We ran r²SCAN+D3(BJ) on HfPt$_{2}$S$_{2}$Se$_{4}$ (space group P3m1) (-2.4% biaxial strain in the (0001) plane) and found that its strain-induced change in total energy is 14.37 meV per atom and its avg. in-plane stress (+ = tension) is -4.427 GPa.